compound  system  functional  remark  r(N···Si) of the scissile bond in the transition structure [Å]  absolute value of the transition-state imaginary frequency, frozen slab [cm-1]  transition-state net Bader charge of the adsorbate [e]  E_ZPE(TS) − E_ZPE(IS) [eV]
reaction SiH3N(CH3)2* → N(CH3)2* + SiH3* on Ni-terminated δ-Ni2Si(100) (axes b < a < c) precovered with 13.4 Si per nm²  A = 1.05 nm²  rev-vdW-DF2  the surface itself rearranges  2.02  152  -0.29  -0.05
reaction SiH3N(CH3)2* → N(CH3)2* + SiH3* on Si-terminated tetragonal MoSi2(112) precovered with 4.0 N(CH3)2 per nm²  A = 1.24 nm²  rev-vdW-DF2  the surface itself rearranges; DFT didn't follow the whole path  1.99  101  -0.61  -0.03